Computed values

According to DFT-HSE06, the barium-indium pair (Ba(Hf)–In(Hf)) in baddeleyite-type hafnium oxide (remark: shallow levels aren't counted) has a lowest charge at which the defect is stable of -3 e.